Calculated properties

formula	case	theory	remark	result
amorphous SiO2 with 4.1 OH per nm²	reaction [C2H3O2]* + Ta(NMe2)5 → NMe2* + [C2H3O2]Ta(NMe2)4 (Ta(NMe2)5 = pentakis(dimethylamido)tantalum) at a full inhibitor layer of acetic acid (bound by AcOH + OH* → C2H3O2* + H2O; 3.4 per nm²), less one molecule per cell,, 1.45 nm² cell, gas at 10 Pa	transition-state theory on rev-vdW-DF2//r²SCAN+rVV10	not checked against measurements; an unconfirmed saddle; one patch of a glass that a learned potential made; the separated products may be too high; the slab has a lower form; with estimated vibrations	log10 of the net rate per site in s⁻¹ at 150 °C, ignoring competing reactions -12.7; log10 of the net rate per site in s⁻¹ at 250 °C, ignoring competing reactions -10.9; log10 of the net rate per site in s⁻¹ at 350 °C, ignoring competing reactions -9.6
amorphous Si3N4 with 4.3 NH2 and 4.3 NH per nm²	reaction HfI4 → HfI3* + I*, 1.16 nm² cell, gas at 10 Pa	transition-state theory on ωB97M-V//r²SCAN+rVV10	r2SCAN+rVV10 missed its lab check on sticking probabilities; includes a surface proton's move; its edge-sharing tetrahedra may be unusually reactive; one patch of a glass that a learned potential made; the product can fall back, so it assumes a further step that takes 1 s; the saddle may be that of another motion; the slab has a lower form; with estimated vibrations	log10 of the net rate per site in s⁻¹ at 150 °C, ignoring competing reactions -10.2; log10 of the net rate per site in s⁻¹ at 250 °C, ignoring competing reactions -6.0; log10 of the net rate per site in s⁻¹ at 350 °C, ignoring competing reactions -3.2; log10 of the net rate per site in s⁻¹ at 450 °C, ignoring competing reactions -1.8